DFT results

crystal	symmetry	system	functional	remark	result	observed
ordered Zr₀.₇₅Ti₀.₂₅O₂	I4̄2m	-	DFT-PBEsol	-	directionally averaged hole effective mass (harmonic mean) 1.592 m₀	-
MgZnGe₂O₆	R3	-	DFT-PBEsol	doubtful	directionally averaged hole effective mass (harmonic mean) 2.198 m₀	-
InGaO3	Cm	+2% uniaxial strain along [010], other dimensions held	DFT-PBEsol	-	directionally averaged hole effective mass (harmonic mean) 2.188 m₀; energy difference ΔE with respect to the unstrained lattice 3.745 meV/atom; axial stress under uniaxial loading (tensile positive) 4.891 GPa	-
ordered Ga₀.₂₅Al₀.₇₅N	Pm	under biaxial strain of +1% in the (010) plane	DFT (r2SCAN)	-	directionally averaged hole effective mass (harmonic mean) 0.729 m₀; energy difference ΔE with respect to the unstrained lattice 2.834 meV/atom; average in-plane stress (tensile positive) 4.242 GPa	-
α-Si₃N₄	-	under biaxial strain of +0.5% in the (112̄0) plane	DFT (r2SCAN)	-	directionally averaged hole effective mass (harmonic mean) 1.414 m₀	-
27R-SiC	R3m	ε_biax = +1% in the (0001) plane, all other strains zero	DFT-PBEsol	-	directionally averaged hole effective mass (harmonic mean) 0.615 m₀; energy difference ΔE with respect to the unstrained lattice 3.792 meV/atom; average in-plane stress (tensile positive) 5.828 GPa	unstrained SiC (6H, P63mc): hole mass 1 m_e
Ag₃Cu₅O₄	Cm	uniaxial strain ∥ [001]: +1.6%	DFT-PBEsol	doubtful: the gap is so narrow that the bands may be inverted	directionally averaged hole effective mass (harmonic mean) 0.514 m₀	-
InScO₃	R32	-	DFT-PBE	-	directionally averaged hole effective mass (harmonic mean) 1.386 m₀	-
RbHSO4	P21/c	-	DFT-PBEsol	doubtful	directionally averaged hole effective mass (harmonic mean) 5.834 m₀	-
Mg₄As₂O₉	P3̄c1	under biaxial strain of -3.6% in the (0001) plane	PBE+D4	doubtful	directionally averaged hole effective mass (harmonic mean) 1.764 m₀	-
ordered Sn₀.₅Si₀.₅O₂	F4̄3m	-	SCAN	doubtful	directionally averaged hole effective mass (harmonic mean) 2.580 m₀	-
AlB3N4	Pmm2	at 4.5 GPa	GFN1-xTB (tight binding)	doubtful	directionally averaged hole effective mass (harmonic mean) 1.965 m₀	-